| formula | symmetry | system | method | remark | result | expt. |
|---|---|---|---|---|---|---|
| monoclinic ordered Sn0.5Ge0.5SSe | P2/m | - | PBEsol+SOC | doubtful: it includes the strain energy of another functional's geometry | ΔHf -0.3 eV per atom | - |
| hexagonal magnesium sulfide | P63mc | (10-10)-oriented surface, 10.3 Å film | DFT (LDA) | - | ionisation energy 6.3 eV | - |
| tolbachite (copper(II) chloride) | - | free-standing 2D crystal, 2 layers | DFT-PBE | - | ionisation energy 6.6 eV | - |
| zircon (ZrSiO4) | - | - | DFT (r2SCAN) | doubtful: it includes the strain energy of another functional's geometry | ΔHf -3.5 eV per atom | formation enthalpy = -486.4 kcal/mol (tetragonal, 298 K) |